Calculated properties

HSE06 on r²SCAN geometries run on amorphous phase of In-Ga-Zn-O with 10:1:1 cation stoichiometry, In atom (bonded to 6 O; 3.67 Å from the defect) at interstitial H (charge -1; as a hydroxyl; nearest metals In at 2.6 Å, In at 2.6 Å, In at 2.8 Å, In at 2.9 Å and Zn at 2.9 Å) (remark: such values missed their lab check, which had only other elements; a learned potential made the glass; metals trap two of the electrons, and in HSE06 such forms are almost never as stable as charge +1; includes a lasting rearrangement of the glass; the sign means little, as η is near 1) finished: quadrupole coupling constant C_Q of ¹¹⁵In = -122 MHz
HSE06 on r²SCAN geometries run on non-crystalline In-Ga oxide of metal composition In:Ga = 1:5, In atom (neighbours O at 2.07, 2.09, 2.10, 2.11 and 2.33 Å; nearest metal Ga at 2.99 Å; 2.66 Å from the defect) at interstitial H (charge +1; as a hydroxyl; nearest metals Ga at 2.3 Å, In at 2.4 Å, Ga at 2.5 Å, In at 2.7 Å and Ga at 2.8 Å) (remark: such values missed their lab check, which had only other elements; a learned potential made the glass) finished: quadrupole coupling constant C_Q of ¹¹⁵In = 231 MHz, quadrupolar asymmetry parameter ηQ = 0.32
LAK on r²SCAN geometries run on non-crystalline In-Zn oxide of metal composition In:Zn = 1:5, In atom (bonded to 6 O; 3.84 Å from the defect) at interstitial H (charge +1; as a hydroxyl; nearest metals Zn at 2.4 Å, Zn at 2.4 Å, Zn at 2.5 Å, Zn at 2.6 Å and Zn at 2.7 Å) (remark: such values missed their lab check, which had only other elements; a learned potential made the glass; includes a lasting rearrangement of the glass) finished: quadrupole coupling constant C_Q of ¹¹⁵In = 78 MHz
HSE06 on r²SCAN geometries run on amorphous In-Zn oxide (In:Zn = 5:1), In atom (bonded to 6 O; 3.92 Å from the defect) at an O vacancy holding two H (charge 0; as two H on metals; the missing O was bonded to 3 In; nearest metals In at 1.8 Å, In at 2.2 Å, In at 2.3 Å, In at 3.1 Å and In at 3.3 Å) (remark: such values missed their lab check, which had only other elements; a learned potential made the glass; includes a lasting rearrangement of the glass) finished: quadrupole coupling constant C_Q of ¹¹⁵In = 86 MHz
HSE06 on r²SCAN geometries run on amorphous In-Zn oxide (In:Zn = 2:1), In atom (bonded to 5 O at 2.08 to 2.26 Å), defect-free, quenched sample 4 (remark: such values missed their lab check, which had only other elements; a learned potential made the glass) finished: quadrupole coupling constant C_Q of ¹¹⁵In = 173 MHz
HSE06 on r²SCAN geometries run on amorphous phase of In-Ga-Zn-O with 1:2:1 cation stoichiometry, In atom (bonded to 6 O at 2.18 to 2.39 Å), undefected host, quenched structure no. 8 (remark: such values missed their lab check, which had only other elements; a learned potential made the glass; the sign means little, as η is near 1) finished: quadrupole coupling constant C_Q of ¹¹⁵In = -147 MHz
r2SCAN meta-GGA run on non-crystalline In-Zn oxide of metal composition In:Zn = 1:1, In atom (bonded to 5 O; 2.62 Å from the defect) at interstitial H (charge -1; as a hydroxyl; nearest metals In at 2.6 Å, In at 2.7 Å, In at 3.2 Å, In at 3.2 Å and In at 3.4 Å) (remark: such values missed their lab check, which had only other elements; a learned potential made the glass; it may ionize in a larger cell; metals trap two of the electrons, and in HSE06 such forms are almost never as stable as charge +1) finished: quadrupole coupling constant C_Q of ¹¹⁵In = -150 MHz, quadrupolar asymmetry parameter ηQ = 0.06
r2SCAN meta-GGA run on non-crystalline In-Ga oxide of metal composition In:Ga = 2:1, In atom (neighbours O at 2.05, 2.11, 2.14, 2.22 and 2.23 Å; nearest metal In at 3.22 Å; 2.34 Å from the defect) at an O vacancy (charge +2; the missing O was bonded to 4 In; nearest metals In at 2.2 Å, In at 2.3 Å, In at 2.3 Å, In at 2.5 Å and In at 3.6 Å) (remark: such values missed their lab check, which had only other elements; a learned potential made the glass; the sign means little, as η is near 1) finished: quadrupole coupling constant C_Q of ¹¹⁵In = -296 MHz, quadrupolar asymmetry parameter ηQ = 0.97
HSE06 on r²SCAN geometries run on amorphous phase of In-Ga-Zn-O with 1:1:2 cation stoichiometry, In atom (bonded to 6 O; 3.54 Å from the defect) at interstitial H (charge -1; as H on metal; nearest metals Zn at 1.6 Å, Zn at 1.9 Å, Ga at 2.5 Å, Zn at 2.6 Å and Ga at 3.0 Å) (remark: such values missed their lab check, which had only other elements; a learned potential made the glass; usually not the lowest form at this charge) finished: quadrupole coupling constant C_Q of ¹¹⁵In = -164 MHz
r2SCAN meta-GGA run on non-crystalline In-Ga oxide of metal composition In:Ga = 3:1, In atom (bonded to 4 O at 2.05 to 2.15 Å), undefected host, quenched structure no. 8 (remark: such values missed their lab check, which had only other elements; a learned potential made the glass) finished: quadrupole coupling constant C_Q of ¹¹⁵In = 219 MHz, quadrupolar asymmetry parameter ηQ = 0.14
r2SCAN meta-GGA run on amorphous phase of In-Ga-Zn-O with 5:1:6 cation stoichiometry, In atom (bonded to 5 O; to 6 O without the defect; 2.56 Å from the defect) at an O vacancy (charge 0; the missing O was bonded to 3 In; nearest metals In at 1.5 Å, In at 2.2 Å, In at 2.6 Å, In at 3.5 Å and Zn at 3.5 Å) (remark: such values missed their lab check, which had only other elements; a learned potential made the glass; includes a lasting rearrangement of the glass; the sign means little, as η is near 1) finished: quadrupole coupling constant C_Q of ¹¹⁵In = 280 MHz, quadrupolar asymmetry parameter ηQ = 0.94
LAK on r²SCAN geometries run on amorphous phase of In-Ga-Zn-O with 3:2:1 cation stoichiometry, In atom (with a share of the trapped electrons; neighbours O at 2.05, 2.09 and 2.23 Å; nearest metal Ga at 2.62 Å; 2.1 Å from the defect) at an O vacancy holding one H (charge -1; as H on metal; the missing O was bonded to 2 In, 1 Ga and 1 Zn; nearest metals Ga at 2.1 Å, In at 2.1 Å, Zn at 2.5 Å, In at 2.5 Å and In at 3.6 Å) (remark: such values missed their lab check, which had only other elements; a learned potential made the glass; metals trap two of the electrons, and in HSE06 such forms are almost never as stable as charge +1; includes a lasting rearrangement of the glass) finished: quadrupole coupling constant C_Q of ¹¹⁵In = -422 MHz, quadrupolar asymmetry parameter ηQ = 0.66
HSE06 on r²SCAN geometries run on amorphous phase of In-Ga-Zn-O with 2:1:2 cation stoichiometry, In atom (bonded to 5 O; 3.92 Å from the defect) at an O vacancy holding one H (charge +1; as H on metal; the missing O was bonded to 2 In and 1 Zn; nearest metals In at 2.1 Å, Zn at 2.5 Å, Zn at 2.6 Å, In at 2.7 Å and Zn at 3.2 Å) (remark: such values missed their lab check, which had only other elements; a learned potential made the glass) finished: quadrupole coupling constant C_Q of ¹¹⁵In = 282 MHz
HSE06 on r²SCAN geometries run on non-crystalline In-Ga oxide of metal composition In:Ga = 1:1, In atom (bonded to 6 O; 3.92 Å from the defect) at interstitial H (charge -1; as H on metal; nearest metals Ga at 1.5 Å, Ga at 1.7 Å, Ga at 2.9 Å, In at 3.0 Å and In at 3.3 Å) (remark: such values missed their lab check, which had only other elements; a learned potential made the glass; usually not the lowest form at this charge) finished: quadrupole coupling constant C_Q of ¹¹⁵In = 163 MHz
r2SCAN meta-GGA run on non-crystalline In-Zn oxide of metal composition In:Zn = 1:2, In atom (bonded to 6 O at 2.10 to 2.33 Å), undefected host, quenched structure no. 7 (remark: such values missed their lab check, which had only other elements; a learned potential made the glass) finished: quadrupole coupling constant C_Q of ¹¹⁵In = 237 MHz, quadrupolar asymmetry parameter ηQ = 0.48
HSE06 on r²SCAN geometries run on amorphous phase of In-Ga-Zn-O with 4:1:1 cation stoichiometry, In atom (with a share of the trapped electrons; neighbours O at 2.09, 2.11 and 2.15 Å; nearest metal In at 2.85 Å; 3.78 Å from the defect) at interstitial H (charge -1; as a hydroxyl; nearest metals Ga at 2.4 Å, In at 2.7 Å, In at 2.7 Å, In at 2.9 Å and In at 3.1 Å) (remark: such values missed their lab check, which had only other elements; a learned potential made the glass; metals trap two of the electrons, and in HSE06 such forms are almost never as stable as charge +1; includes a lasting rearrangement of the glass; the sign means little, as η is near 1) finished: quadrupole coupling constant C_Q of ¹¹⁵In = -209 MHz, quadrupolar asymmetry parameter ηQ = 0.90
r2SCAN meta-GGA run on non-crystalline In-Zn oxide of metal composition In:Zn = 1:3, In atom (bonded to 5 O; 3.80 Å from the defect) at an O vacancy with one H 3.5 Å away (charge -1; as H on metal; the missing O was bonded to 1 In and 3 Zn; the metals nearest to the vacant site are Zn at 1.5 Å, Zn at 2.0 Å, Zn at 2.1 Å, In at 2.1 Å and In at 3.5 Å) (remark: such values missed their lab check, which had only other elements; a learned potential made the glass; it may ionize in a larger cell; metals trap two of the electrons, and in HSE06 such forms are almost never as stable as charge +1) finished: quadrupole coupling constant C_Q of ¹¹⁵In = 228 MHz, quadrupolar asymmetry parameter ηQ = 0.89
r2SCAN meta-GGA run on amorphous phase of In-Ga-Zn-O with 2:1:3 cation stoichiometry, In atom (bonded to 6 O at 2.12 to 2.29 Å), undefected host, quenched structure no. 4 (remark: such values missed their lab check, which had only other elements; a learned potential made the glass) finished: quadrupole coupling constant C_Q of ¹¹⁵In = -143 MHz, quadrupolar asymmetry parameter ηQ = 0.77
r2SCAN meta-GGA run on amorphous phase of In-Ga-Zn-O with 3:1:1 cation stoichiometry, In atom (with a share of the trapped electrons; neighbours O at 2.15, 2.18, 2.24 and 2.26 Å; nearest metal Zn at 2.68 Å; 3.42 Å from the defect) at interstitial H (charge -1; as a hydroxyl; nearest metals In at 2.3 Å, Zn at 2.3 Å, Zn at 2.6 Å, In at 2.7 Å and In at 2.8 Å) (remark: such values missed their lab check, which had only other elements; a learned potential made the glass; it may ionize in a larger cell; metals trap two of the electrons, and in HSE06 such forms are almost never as stable as charge +1) finished: quadrupole coupling constant C_Q of ¹¹⁵In = 157 MHz, quadrupolar asymmetry parameter ηQ = 0.50
r2SCAN meta-GGA run on amorphous In-Ga oxide (In:Ga = 1:2), In atom (bonded to 4 O at 2.05 to 2.15 Å), defect-free, quenched sample 8 (remark: such values missed their lab check, which had only other elements; a learned potential made the glass) finished: quadrupole coupling constant C_Q of ¹¹⁵In = 274 MHz, quadrupolar asymmetry parameter ηQ = 0.51
LAK on r²SCAN geometries run on amorphous In2O3 (a-In2O3), In atom (with a share of the trapped electrons; neighbours O at 2.07, 2.15 and 2.27 Å; nearest metal In at 2.75 Å; 3.99 Å from the defect) at interstitial H (charge -1; as a hydroxyl; nearest metals In at 2.6 Å, In at 2.7 Å, In at 2.7 Å, In at 2.9 Å and In at 2.9 Å) (remark: such values missed their lab check, which had only other elements; a learned potential made the glass; metals trap two of the electrons, and in HSE06 such forms are almost never as stable as charge +1; includes a lasting rearrangement of the glass) finished: quadrupole coupling constant C_Q of ¹¹⁵In = 335 MHz, quadrupolar asymmetry parameter ηQ = 0.49
HSE06 on r²SCAN geometries run on amorphous phase of In-Ga-Zn-O with 2:3:1 cation stoichiometry, In atom (bonded to 6 O; to 5 O without the defect; 2.61 Å from the defect) at interstitial H (charge -1; as a hydroxyl; nearest metals Ga at 2.3 Å, Zn at 2.5 Å, In at 2.6 Å, Ga at 3.1 Å and In at 3.1 Å) (remark: such values missed their lab check, which had only other elements; a learned potential made the glass; metals trap two of the electrons, and in HSE06 such forms are almost never as stable as charge +1; includes a lasting rearrangement of the glass) finished: quadrupole coupling constant C_Q of ¹¹⁵In = -330 MHz
LAK on r²SCAN geometries run on amorphous In-Ga-Zn oxide (In:Ga:Zn = 3:1:2), In atom (bonded to 5 O; to 6 O without the defect; 2.28 Å from the defect) at an O vacancy (charge +2; the missing O was bonded to 2 In and 1 Zn; nearest metals Zn at 2.2 Å, In at 2.3 Å, In at 2.4 Å, Zn at 2.7 Å and In at 3.0 Å) (remark: such values missed their lab check, which had only other elements; a learned potential made the glass; includes a lasting rearrangement of the glass; the sign means little, as η is near 1) finished: quadrupole coupling constant C_Q of ¹¹⁵In = -147 MHz
LAK on r²SCAN geometries run on amorphous InGaZnO4 (a-InGaZnO4), In atom (bonded to 6 O; 3.96 Å from the defect) at an O vacancy with one H 4.0 Å away (charge -1; as H on metal; the missing O was bonded to 1 In, 1 Ga and 1 Zn; the metals nearest to the vacant site are Ga at 1.4 Å, In at 1.7 Å, Zn at 2.2 Å, Zn at 3.3 Å and In at 3.5 Å) (remark: such values missed their lab check, which had only other elements; a learned potential made the glass; metals trap two of the electrons, and in HSE06 such forms are almost never as stable as charge +1) finished: quadrupole coupling constant C_Q of ¹¹⁵In = -144 MHz